At the CHGNet 0.3.0 (machine-learned potential) level, intermetallic CoPtNi in No. 44 shows an average volume per atom of 12.6 Å³/atom.
According to PBE+D3(BJ), W4S7Te in No. 8 (uniaxial strain ∥ [100]: +1.6%) has an average volume per atom of 18.6 Å³/atom.
At the GGA-PBEsol level, AgC6 (silver carbide) in No. 191 shows an average volume per atom of 13.4 Å³/atom.
At the PET-OMat-S (machine-learned potential) level, intermetallic WMo in No. 67 shows an average volume per atom of 16.0 Å³/atom.